Computed values

ZrSn₄S₆Se₄ (P3m1), N(S) defect (site 4 of 6), 1 out of 18 / N12 / total magnetic moment per cell: 0.992 Bohr magnetons / largest local spin magnetic moment μ_spin: 0.656 Bohr magnetons